Compound & Symmetry & Case & Functional & Remark & Result \\
\hline
Cu$_{2}$FeSiSe$_{4}$ & I$\bar{4}$2m & (110) surface plane, Se-terminated, with 2 Cu beneath and, on the other side, FeSiSe$_{2}$-terminated, with Se beneath & r²SCAN & - & mean surface energy 0.57 J/m²; filled surface states above valence top 0.16 eV; empty surface states below conduction bottom 0.29 eV; mean tensile surface stress averaged over directions 0.4 N/m \\
orthorhombic MgGeN$_{2}$ & Pna2$_{1}$ & point defect $\mathrm{H_{i}}$, in the growth limit that most favours this defect & r²SCAN with HSE06 band edges & - & formation energy with Fermi level at valence band top (charge +1) -0.67 eV; formation energy with Fermi level at valence band top (charge -1) 5.82 eV \\
Y$_{4}$C$_{7}$ & P2$_{1}$/c & (010) surface plane, Y-terminated, with Y and C beneath, from the bulk band edges & r²SCAN & - & electron affinity 2.82 eV \\
EuZrSe$_{3}$ & Pnma & aluminum dissolved at low concentration & r²SCAN & it replaces Zr & heat of solution at saturation 0.52 eV; change of volume -5.1 Å³ per solute atom \\
Al$_{2}$MoO$_{6}$ & P4$_{2}$/mnm & point defect $\mathrm{V_{Al}}$ & HSE & further charges may be stable & transition level above valence band (+1/-3) 0.75 eV; transition level below conduction band (+1/-3) 1.46 eV \\
PaC$_{2}$ & I4/mmm & (001) surface plane, C-terminated, with Pa beneath & r²SCAN & - & tensile surface stress averaged over directions 3.1 N/m \\
CdBe$_{2}$Se$_{3}$ & Fdd2 & point defect $\mathrm{Se_{Cd}}$, in the growth limit that most favours this defect & r²SCAN with HSE06 band edges & further charges may be stable & formation energy with Fermi level at valence band top (charge +2) 0.62 eV; formation energy with Fermi level at valence band top (charge +1) 0.89 eV; formation energy with Fermi level at valence band top (charge 0) 1.62 eV; formation energy with Fermi level at valence band top (charge -1) 3.51 eV; formation energy with Fermi level at valence band top (charge -2) 5.24 eV \\
zeta-Mn2N & Pbcn & neutral N vacancy, N-rich & r²SCAN & - & unrelaxed formation energy 1.40 eV; change of net moment 0.2 μB \\
ScSbTe$_{3}$ & Pnma & point defect $\mathrm{Cr_{Sc}}$ & r²SCAN+rVV10 with HSE06 band edges & - & transition level above valence band (0/-1) 0.99 eV; transition level below conduction band (0/-1) 0.16 eV \\
Ba3Ag4Au2 & C2/m & (010) surface, ending in Ba3Ag4Au2 over Ba3Ag4Au2 & r²SCAN & - & tensile surface stress averaged over directions 0.4 N/m \\
wurtzite AlN & - & $\mathrm{B_{i}}$ migration, q = -1, unpaired electrons: 2 & CCSD(T) embedded in RPA+ & If the spin changes on the way, to 0 unpaired electrons, the barrier in r2SCAN could be as low as 0.70 eV; In HSE06 the form with 0 unpaired electrons is 0.08 eV lower, and its own barrier is 0.64 eV; The program warned of lost_moment; this method missed its lab check & migration barrier (within the (0 0 1) plane) 1.96 eV \\
ZrO1.25S0.75 & P21/c & random alloy & r²SCAN & The cell didn't keep the structure that is given, since its atoms moved up to 1.4 Å from their sites, so its values are those of a distorted form & volume 15.8 Å³ per atom \\